DFT results

compound  symmetry  case  functional  theoretical bandgap energy [eV]  experimental value
hexagonal Mo1 N5 W4  P-6m2, No. 187  +1% axial strain along [0001] at fixed cross-section  r2SCAN  0.00  -
rock-salt KCl  Fm-3m, No. 225  -  GW (G0W0@LDA)  8.05  band gap 8.4 eV (direct)
GeSiO4  P21/c  +2.25% uniaxial strain along [001]  TASK  4.70  -
tetragonal Hf1 O2  P4₂/nmc, No. 137  (001) in-plane biaxial strain of +1%  GW (G0W0@LDA)  6.36  unstrained Hf1 O2 (phase not stated): band gap 5.8 eV (approximate)